Simulation summary

When BaPtGa6 [P4/mmm] is calculated with r²SCAN, the atomic volume is 20.2 Å3/atom.
We ran r²SCAN on Sr2Pt4CuSn3 [P-4m2] and found that its atomic volume is 22.1 Å3/atom.
We ran r²SCAN on Ca6Au5Sb [Immm] and found that its atomic volume is 24.4 Å3/atom.
We ran r2SCAN+U on NiSc2GeO6 [R3] and found that its atomic volume is 10.6 Å3/atom.
When SrCu4Si2 [Cmmm] is calculated with r²SCAN, the atomic volume is 15.7 Å3/atom.
When KTl2ScCl6 [R-3] is calculated with r2SCAN+rVV10, the atomic volume is 29.3 Å3/atom.
When LaY2Pt2AgIn3 [Amm2] is calculated with r²SCAN, the atomic volume is 22.9 Å3/atom.
When Ba2VSe3F2 [Pnma] is calculated with r²SCAN, the atomic volume is 24.8 Å3/atom.
We ran r²SCAN on IrGa3 [Cmcm] and found that its atomic volume is 16.1 Å3/atom.
When RbSrUCl6 [P-31c] is calculated with r2SCAN+U, the atomic volume is 36.7 Å3/atom.
When BaCu2HfSe4 [I222] is calculated with r2SCAN+rVV10, the atomic volume is 26.4 Å3/atom.
We ran r²SCAN on PdPt6Zn2 [C2/m] and found that its atomic volume is 14.9 Å3/atom.
We ran r²SCAN on HfPdIn5 [P4/mmm] and found that its atomic volume is 22.1 Å3/atom.
We ran r2SCAN+rVV10 on ordered Cs0.25Rb0.25Na0.5Cl [P2/m] and found that its atomic volume is 29.0 Å3/atom.
We ran r²SCAN on Ti3Cu2In3 [P-62m] and found that its atomic volume is 17.2 Å3/atom.
We ran r2SCAN+rVV10 on Cs2MgU2S6 [C2/m] and found that its atomic volume is 30.2 Å3/atom.
We ran r²SCAN on LuAuAl [P-62m] and found that its atomic volume is 19.8 Å3/atom.
When C9H16N3O2P [P21] is calculated with r2SCAN+rVV10, the atomic volume is 8.2 Å3/atom.
We ran r²SCAN on Li2HgInF8 [I-4m2] and found that its atomic volume is 12.7 Å3/atom.
When CsDyGeI6 [P312] is calculated with r2SCAN+rVV10, the atomic volume is 48.3 Å3/atom.
We ran r2SCAN+U+rVV10 on TlVBr4 [C2/m] and found that its atomic volume is 29.6 Å3/atom.
When Ca3Mg3Zn2 [P-62m] is calculated with r²SCAN, the atomic volume is 26.9 Å3/atom.
When Se2O2F2 [C2] is calculated with r2SCAN+rVV10, the atomic volume is 15.7 Å3/atom.
We ran r²SCAN on La12AlGe5 [Immm] and found that its atomic volume is 30.9 Å3/atom.
We ran r²SCAN on Fe5Sn [C2/m] and found that its atomic volume is 13.1 Å3/atom.
We ran r²SCAN on WPdPt [Imm2] and found that its atomic volume is 15.0 Å3/atom.
We ran r²SCAN on W5Mo7 [P2/m] and found that its atomic volume is 15.8 Å3/atom.
When La7GeN5 [Cmcm] is calculated with r²SCAN, the atomic volume is 21.1 Å3/atom.
When Na3SbSe3 [P213] is calculated with r2SCAN+rVV10, the atomic volume is 25.4 Å3/atom.
We ran r²SCAN on Sr2Pt2Cu [Immm] and found that its atomic volume is 22.7 Å3/atom.
We ran r²SCAN on MnPt6Al [P4/mmm] and found that its atomic volume is 14.8 Å3/atom.
We ran r2SCAN+rVV10 on Tl3Mn2SbSe6 [C2/m] and found that its atomic volume is 24.7 Å3/atom.